Computed values

| Compound | Space group | Method | Volume [Å³ per atom] |
|---|---|---|---|
| tetragonal SrZn2InGe | I4mm | BEEF-vdW | 23.5 |
| ZrPt2SSe5 | P3m1 | rev-vdW-DF2 | 21.8 |